Computed values

## Ruddlesden-Popper K3Zn2F7, F vacancy (V_F), crystallographic site 2b, atomic coordinates (0, 0, 0.5)
DD-RSH-CAM results
(1+/1-) defect level above the top of the valence band: 8.39 eV
(1+/1-) defect level below the bottom of the conduction band: 2.86 eV

## BaAg2SnTeSe3(-111) (No. 1), top layer Se, then Se and AgSn, from the bulk band edges
r²SCAN+rVV10 results
CBM depth below vacuum: 4.23 eV

## Gd1.5La0.5O3 (No. 164), random solid solution
DFT-r2SCAN results
heat of formation: -3.68 eV atom⁻¹

## Y6Ni20P13(10-10) (No. 174), top layer Y, then P
DFT-r2SCAN results
work function Φ: 3.36 eV

## triclinic CaSi2O5, native Si interstitial (Si_i)
r²SCAN with HSE06 band edges results
unpaired-electron count n_unp at a net charge of +4: 0.00
unpaired-electron count n_unp at a net charge of +3: 1
unpaired-electron count n_unp at a net charge of +2: 0.00
unpaired-electron count n_unp at a net charge of +1: 1
unpaired-electron count n_unp at a net charge of 0: 0.00
unpaired-electron count n_unp at a net charge of -1: 1

## MgHgS2 (P3m1), interstitial H, in the growth that favours it most
r²SCAN with HSE06 band edges results
formation energy (charge +1, Fermi level at VBM): 0.07 eV
formation energy (charge 0, Fermi level at VBM): 1.78 eV
formation energy (charge -1, Fermi level at VBM): 3.58 eV

## ordered Rb0.5Li0.5F(110) (No. 15), top layer LiF, then RbF, from the bulk band edges
DFT-HSE06 results
valence band maximum below the vacuum level: 8.78 eV

## Th2AlH4 (I4/mcm), (110) surface, ending in Th2H4 over 2 H and, on the other side, ending in 2 H over Th
DFT-r2SCAN results
average surface energy of the two slab faces: 1.27 J m⁻²
mean surface stress (f_xx + f_yy)/2 (tension positive): -0.1 N/m

## Cu5Sc5O13(211) (No. 1), top layer O, then 3 O, from the bulk band edges
DFT-r2SCAN results
valence band maximum below the vacuum level: 4.95 eV

## lithium peroxide (Li2O2) (No. 12), interstitial H (H_i), host decomposition products as atomic reservoirs
r²SCAN with HSE06 band edges results
remark: further charges may be stable
defect formation enthalpy with the Fermi energy at midgap: 0.65 eV

## γ0-lithium zinc silicate(010), top layer LiZnO2, then SiO, from the bulk band edges
DFT-r2SCAN results
valence band maximum below the vacuum level: 6.77 eV

## high-pressure cubic palladium(II) fluoride(100), top layer F, then Pd
DFT-r2SCAN results
outward relaxation of surface F atoms relative to the slab center: -0.07 Å

## Hf2Ti2N3(31-1) (No. 12), top layer Ti, then Hf2N3
DFT-r2SCAN results
outward relaxation of surface Ti atoms relative to the slab center: -0.11 Å

## orthorhombic BiSbSe3 (Pnma), Tb on Bi's site
r²SCAN+rVV10 with HSE06 band edges results
remark: 4f levels left out
(2+/0) defect level above the top of the valence band: 0.39 eV
(2+/0) defect level below the bottom of the conduction band: 0.94 eV

## AuSc3O6(110) (No. 2), top layer O, then O and O, from the bulk band edges
DFT-r2SCAN results
valence band maximum below the vacuum level: 6.65 eV

## Bi4V2O11 (No. 2), native Bi interstitial (Bi_i)
r²SCAN with HSE06 band edges results
remark: further charges may be stable
0–0 transition energy for hole capture starting from charge state +2: 2.33 eV
relaxation energy for hole capture in charge state +2: 0.81 eV
peak emission energy E_em for hole capture at charge +2 (if radiative): 1.52 eV
free-to-bound emission linewidth at 300 K (hole capture in charge state +2): 0.60 eV

## AgAl3As2Te2 (No. 115), As-on-Al antisite defect (As_Al), Wyckoff 2f, x = 0.5, y = 0.5, z = 0.28
DFT-HSE06 results
remark: further charges may be stable
(0/2-) defect level above the top of the valence band: 1.24 eV
(0/2-) defect level below the bottom of the conduction band: 0.30 eV

## BiIn2S4(101) (No. 74), top layer half a plane of In, then In and 4 S
r²SCAN+rVV10 results
surface energy γ: 0.28 J m⁻²

## YZnSn2(001) (No. 129), top layer 2 Sn, then Y and, on the other side, top layer Y, then Sn
DFT-r2SCAN results
average surface energy of the two slab faces: 1.01 J m⁻²
mean surface stress (f_xx + f_yy)/2 (tension positive): -0.2 N/m

## Ta6O13(TeO3)2 (No. 176), self-localized hole
r²SCAN+rVV10 results
E_trap: 0.63 eV
energy level above the valence band maximum: 1.59 eV
lattice deformation energy: 0.96 eV
hopping barrier: 0.16 eV

## Bi3In5S12 (No. 12), F-for-S substitution (F_S), most favourable growth environment for this defect, position 4i, (x, y, z) = (0.19, 0, 0.35)
r²SCAN with HSE06 band edges results
remark: further charges may be stable
formation energy (charge +1, Fermi level at VBM): -1.20 eV

## HfO2 (Pca21), Al on Hf's site
DFT-HSE06 results
(1+/1-) defect level above the top of the valence band: 1.26 eV
(1+/1-) defect level below the bottom of the conduction band: 4.83 eV

## FeV2O4(110) (No. 88), top layer half a plane of Fe, then V2O4, from the bulk band edges
r²SCAN+U results
CBM depth below vacuum: 3.00 eV

## SrMgB2O5(10-1) (No. 14), top layer half a plane of Sr, then Mg, O, O, O, B4O4, O, O, O, Mg and 2 Sr
DFT-r2SCAN results
filled surface-state position with respect to the VB maximum: 0.67 eV
energy separation of unfilled surface states below the conduction-band bottom: 1.40 eV
mean tensile surface stress (τ_11 + τ_22)/2: -1.1 N/m